First-principles data

formula & system & method & remark & energy relative to 0.75 rock-salt SrO + 0.25 rock-salt BaO [meV per formula unit] \\
\hline
(001)-oriented rock-salt SrO/BaO superlattice & period of 3 + 1 cation planes, relaxed to zero stress & DFT (LDA) & not checked against measurements & 62.7 \\